DFT results

Crystal	Case	Theory	Remark	Result
Si(100)-(2×1), with one H on each dimer atom	etch step (*Si)2(*SiH)SiF + HF(g) + NH3(g) → (*Si)2SiF2 + *SiH2 + NH3(g) (HF breaking the Si-Si dimer bond, with NH3 as the proton's relay), 1.18 nm² cell	RPBE//r2SCAN+rVV10	r2SCAN+rVV10 missed its lab check on barriers; a higher saddle may lie on the way; the saddle covers only a later part of the step	activation barrier relative to the adsorbed state 0.83 eV; saddle-point energy relative to the separated reactants 0.41 eV
α-cristobalite SiO2(101) with 4.9 single silanols per nm²	etch step (*O)3Si(CF3) + HCl(g) → (*O)3SiCl + CHF3(g) (HCl replacing CF3), 1.63 nm² cell	r2SCAN+rVV10	this method missed its lab check on barriers	activation barrier relative to the adsorbed reactants 2.50 eV; saddle-point energy relative to the separated-reactant asymptote 2.21 eV; backward barrier from the surface-bound products 3.85 eV
otherwise clean Si0.5Ge0.5(001)-2×1, strained to the lattice of Si (−2.0%)	reaction PH* → P* + H* (decomposition of an adsorbed fragment; the group's H moves to a surface Ge atom that is bonded to its site) bridging neighbouring atoms of two dimers in one row (Si and Si), 2.36 nm² cell	RPBE//r2SCAN+rVV10	r2SCAN+rVV10 missed its lab check on barriers; one random arrangement of the alloy; the reference surface relaxed to a lower form	Ea 1.23 eV; reverse reaction barrier 0.75 eV
a-Si3N4 with 4.3 NH2/nm² and 4.3 NH/nm²	reaction N-H* + HfI4 → N-HfI3* + HI, slab cell with a surface area of 1.16 nm²	ωB97M-V//r2SCAN+rVV10	r2SCAN+rVV10 missed its lab check on barriers; includes a surface proton's move; its edge-sharing tetrahedra may be unusually reactive; one patch of a glass that a learned potential made; the slab has a lower form	activation energy from the adsorbed state 1.02 eV